First-principles data

Al3GaP3Sb (Amm2) by vdW-DF3-opt1 → formation energy -0.44 eV atom⁻¹
Cs₂LiCoC₆N₆ (Fm3̄m), neutral interstitial carbon (Cᵢ), supercell size: 32 atoms by r2SCAN → total spin magnetic moment of the cell 2 μB
HfMo₂O₈, neutral vacancy on the molybdenum sublattice (V(Mo)) in a sheet, supercell size: 33 atoms by SCAN (remark: doubtful) → CBM depth below vacuum 7.15 eV
SnZnO₂ (P1̄), neutral vacancy on the zinc sublattice (V(Zn)) (site 1 of 2), supercell size: 32 atoms by HSE06 → calculated largest eigenvalue gap in the neighborhood of the Fermi level 1.725 eV, calculated energy separation between the highest filled and lowest empty states 1.725 eV
Zn₃Se₂Te (P31m) by MACE-MPA-0 (machine-learned potential) → cell volume per atom 25.7 Å³ per atom
(001) SrN surface (C2/m), 13.3 Å thick film by r2SCAN+D3(BJ) → workfunction 1.69 eV
(100) RhCu₂In surface (I4̄m2), 7.8 Å thick film by MACE-MPA-0 (machine-learned potential) → surface energy 1.21 J/m^2
MgBe₂Zn₂S₅ (R3m), gallium on the zinc site (Ga(Zn)) (site 2 of 2), 1 out of 6 by r2SCAN → substitutional energy 2.07 eV